{"compound": "rhombohedral AlLaO₃", "system": "Si_Al-V_Al, charge -2, C1 symmetry, local vibrational mode: the only one", "method": "DFT-r2SCAN", "remark": "may lie within the host's longitudinal optical band", "proportion of the vibrational mode's kinetic energy localised on the silicon of the defect": 0.14, "modal KE fraction (O neighbour, 1.72 Å from defect Si)": 0.13, "squared amplitude of the normalised mass-weighted eigenvector on a nearby O atom (highest value among 5 such atoms)": 0.10, "mode kinetic energy fraction on the 2nd-largest contributor of 5 nearby O atoms": 0.09, "normalised kinetic energy distribution (KED) weight of the O atom contributing 3rd most to the mode out of 5 nearby": 0.08, "fraction of the mode's kinetic energy on a nearby O atom (4th largest contribution among 5 such atoms)": 0.08}
{"compound": "vacant O site in amorphous In–W–Zn oxide (In:W:Zn = 3:1:2)", "method": "HSE06 (relaxed in HSE06)", "remark": "a learned potential made the glass; probably too shallow; leaves out levels buried in the valence band; some of its traps are shallow in r2SCAN, and may ionise in a larger cell", "standard deviation over sites of the occupied Kohn-Sham defect level, charge 0 [eV]": 0.46}
{"compound": "free-standing (111) slab of polar orthorhombic (Pca21) HfO₂ with 10 cation layers", "system": "polar axis ∥ c, adsorbate-free", "method": "one-shot HSE06 on r²SCAN+rVV10 orbitals and geometries", "remark": "this method missed its lab check; the k-mesh can miss a band edge", "ionization energy (IE) from the bulk VBM at the face with positive polarization charge [eV]": 5.83, "bulk-referenced ionization potential of the negatively polarized surface [eV]": 10.49}
{"compound": "α-AlF₃(112̄0) slab", "system": "top Al atom (originally bonded to 5 F) carrying 2 PMe3, A = 1.39 nm² per surface cell", "method": "r²SCAN+rVV10", "remark": "a state may be metastable", "QTAIM charge of the Al atom [e]": 2.56, "summed ligand Bader charge [e]": 0.24, "outward displacement Δz of the aluminum atom [Å]": 0.37, "shortest surface bond of the Al atom [Å]": 1.77, "number of remaining Al–surface bonds": 4}
{"compound": "(0001) surface of β-Si₃N₄ terminated by NH₂ (6.0 nm⁻²) and NH (6.0 nm⁻²)", "system": "etch step (*N)2SiF2 + HCl(g) + H2O(g) → (*N)SiClF2 + *NH + H2O(g) (HCl breaking the Si-N back bond, with H2O as the proton's relay; once the site has reacted with 1 HF; the site also has a dative bond to *NH2), 1.50 nm² slab model", "method": "HSE06-D3(BJ)//r²SCAN+rVV10", "remark": "not checked against measurements; a lower adsorbed state, with the proton already passed, may exist", "co-adsorption energy of the two reactant molecules (negative if bound) [eV]": -1.02}
{"compound": "fluorine-terminated m-ZrO₂(1̄11) with a F surface density of 18.0 nm⁻²", "system": "reaction Zr(C2H5)3* + F* → Zr vacancy + ZrF(C2H5)3(g) at a top Zr atom (originally bonded to 6 F; already out on the surface, 6.4 Å from its lattice site), with surface reconstruction, 1.33 nm² surface cell", "method": "ωB97M-V//r²SCAN+rVV10", "remark": "not checked against measurements; the last uptake includes an O atom's return to its site; the surface has many rebuilt forms, and lower ones may exist; the surface is metastable, as it has a lower form", "E_des(etch product) [eV]": 2.62}
{"compound": "hydroxylated (111) surface of bixbyite-type In₂O₃ with a bridging OH coverage of 3.4 nm⁻²", "system": "surface In atom (bonded to 5 O; 1.5 Å below the adsorbate-free surface's top heavy atom) beside the adsorbed product of the step O-H* + Si2Cl6 → O-Si(SiCl3)Cl2* + HCl (SiCl3 = trichlorosilyl), adsorption density 0.56 nm⁻²", "method": "HSE06 ΔSCF on r²SCAN+rVV10 geometries", "remark": "its lab check passed, but had no case like this; its calibration, in a metal, may not carry over; the product may have lower forms", "In 3d5/2 core ionization energy (relative to the vacuum level of the surface with no adsorbate, calibrated using one experimental peak) [eV]": 448.79}
{"compound": "monoclinic ZrO₂", "system": "La_Zr, μ_tot(q = +1) = 2 μB, μ_tot(q = 0) = 1 μB", "method": "DD-r²SCAN + one-dimensional multiphonon theory with HSE06 coupling", "remark": "the same atoms are lower as another defect; the host also self-traps holes; from an extrapolated curve; near or past the s-wave limit, so it only shows fast capture; such values missed their lab check badly, and real capture can be far faster", "hole-capture cross section of the 0 charge state at room temperature, direct multiphonon process [cm²]": 6.7e-14}